{"formula": "monoclinic BaSb3", "sg": "P21/c", "xc": "r2SCAN", "formation energy [eV atom⁻¹]": -0.6}
{"formula": "hexagonal Co3Fe", "sg": "P63/mmc", "xc": "PBEsol", "formation energy [eV atom⁻¹]": 0.0}
{"formula": "In2BAl2P5", "sg": "I-4m2", "xc": "PBEsol", "formation energy [eV atom⁻¹]": -0.2}
{"formula": "NbSn2Se2Te4", "sg": "P3m1", "xc": "r2SCAN", "remark": "doubtful: it includes the strain energy of another functional's geometry", "formation energy [eV atom⁻¹]": -0.2}